DFT results

Ba6PdP2 in C2/m / r2SCAN+rVV10 / ΔEf -0.81 eV per atom
monoclinic CsV4S8 in C2 / DFT (r2SCAN) / ΔEf -1.19 eV per atom
La2Sc2Ge2N in I4/mmm / DFT (r2SCAN) / ΔEf -1.33 eV per atom
monoclinic La2Y3N4 in C2/m / DFT (r2SCAN) / ΔEf -1.56 eV per atom